Calculated properties

Si (Fd-3m, cubic), Si-site Sn at a full 60° dislocation, Burgers vector 1/2⟨110⟩, line along ⟨110⟩, glide plane (111), core structure: glide set, with a 5/7 ring and its core atoms paired along the line, one defect per 15.4 Å of line by r2SCAN (remark: this method missed its lab check) => segregation energy to the dislocation with E_F at VBM + 0.21 eV, sign chosen so that positive means attraction 0.81 eV, segregation energy to the dislocation with E_F at VBM + 0.34 eV, sign chosen so that positive means attraction 0.81 eV
SiC (P6_3mc, hexagonal), Si-site V impurity at the basal 30° Shockley partial dislocation with C core, 4H polytype, Burgers vector 1/3⟨1-100⟩, line along ⟨11-20⟩, glide plane (0001), core structure: glide set, with its core atoms paired along the line, one defect per 12.3 Å of line by dielectric-dependent r2SCAN hybrid on r2SCAN geometries (remark: the same calculation in r2SCAN missed its lab check in Si) => binding energy to the dislocation in charge state 0 (positive = attractive) 0.77 eV
GaAs (F-43m, cubic), silicon on the gallium sublattice at the Ga-core 30° Shockley partial dislocation, Burgers vector 1/6⟨112⟩, line along ⟨110⟩, glide plane (111), core structure: glide set, with its core atoms paired along the line, one defect per 16.0 Å of line by HSE06 on r2SCAN geometries (remark: the same calculation in r2SCAN missed its lab check in Si; includes the potential of a charged line, which depends on the cell) => binding energy to the dislocation in charge state +1 (positive = attractive) 0.67 eV
Mo (Im-3m), interstitial N at the 1/2⟨111⟩ edge dislocation, Burgers vector 1/2⟨111⟩, line along ⟨112⟩, glide plane (110), one defect per 7.7 Å of line by r2SCAN on PBEsol geometries (remark: this method missed its lab check in other metals) => dislocation binding energy E_b (E_b > 0 means attraction) 1.65 eV